Computed values

Formula & Symmetry & Functional & Average volume per atom [Å³/atom] \\
\hline
MnFe2CoBe8 & P-4m2 & r2SCAN meta-GGA & 8.7 \\
V$_{2}$SiSe$_{5}$ & P$\bar{1}$ & r2SCAN+rVV10 & 23.1 \\
Mn$_{4}$Fe$_{5}$ & I4/mmm & r2SCAN meta-GGA & 12.9 \\
BiSc2F3 & P2/m & r2SCAN+rVV10 & 19.4 \\
HfAl$_{3}$Si & I$\bar{4}$m2 & r2SCAN meta-GGA & 16.9 \\
AgNbO4 & P1 & r2SCAN meta-GGA & 12.8 \\
AgZn$_{5}$C$_{3}$ & P$\bar{1}$ & r2SCAN meta-GGA & 13.6 \\
La$_{3}$Re$_{3}$O$_{11}$ & Pn$\bar{3}$ & DFT (PBEsol) & 12.2 \\